Computed values

When hexagonal YSeF in P-6m2 is calculated with r2SCAN, the lattice constant a is 3.973 Å, the lattice constant c is 4.008 Å, the density is 5.663 g/cm³, the mean distance to the nearest neighbour is 2.545 Å and the mean distance from Se to its 12 nearest neighbours is 3.046 Å.
When rhombohedral ZnSiN2 in R-3m (ε_[0001] = +0.5%, uniaxial) is calculated with PBEsol, the energy relative to the unstrained cell is 0.227 meV/atom and the uniaxial stress, positive in tension is 2.340 GPa.
We ran PBEsol on ZrSe in P4/nmm and found that its density of states within about 0.4 eV of the Fermi level is 0.589 states/eV per atom.
We ran rVV10 on trigonal Ga6Se5S in P3m1 (uniaxially strained by +2.4% along [1-100], zero transverse strain) and found that its calculated smallest direct gap is 0.190 eV.
When hexagonal SnCN2 in P6_3/mmc is calculated with PET-MAD-S 1.6 (machine-learned potential), the volume is 16 Å³ per atom.
When pyrite-type ZnSe2 in Pa-3 is calculated with PET-OMat-S (machine-learned potential), the volume is 22 Å³ per atom.
We ran SG4 on trigonal BaSrZn2In2 in P-3m1 and found that its formation energy is -0.3 eV per atom.
We ran WC on orthorhombic La2NiZn in Amm2 and found that its density of states within about 0.2 eV of the Fermi level is 1.038 states/eV per atom and its mean Fermi velocity is 2.192 10⁵ m/s.
When monoclinic Ag2CdSiSTe3 in Cm is calculated with r2SCAN+SOC, the calculated smallest direct gap is 0.676 eV.
We ran LDA on cubic Ni7Ge in Fm-3m and found that its magnetic moment is 0.3 μB per atom.
We ran r2SCAN+rVV10 on trigonal WSnSe3Te in P3m1 and found that its formation energy is -0.2 eV per atom.
We ran LDA on trigonal Ti4SnS5Se5 in P3m1 and found that its density of states within about 0.4 eV of the Fermi level is 0.341 states/eV per atom.
We ran PET-OMAD-S (machine-learned potential) on Ir2B3 in P63/mmc and found that its volume is 10 Å³ per atom.
When trigonal Cd3Hg3Se5Te in P3m1 is calculated with PET-OMat-S (machine-learned potential), the elastic constant C44 is 12.06 GPa, the Poisson's ratio (Hill average) is 0.344, the longitudinal speed of sound in a polycrystal is 3.035 km/s, the transverse speed of sound in a polycrystal is 1.480 km/s and the elastic Debye temperature is 157.0 K.
We ran DD-r2SCANH on tetragonal CdMg4S4Se in I-4m2 (ε_biax = -3% in the (110) plane) and found that its calculated smallest direct gap is 4.564 eV.
We ran r2SCAN on tetragonal CdHgZn2Se4 in P-42m and found that its hole mass (harmonic mean over directions) is 0.183 m_e.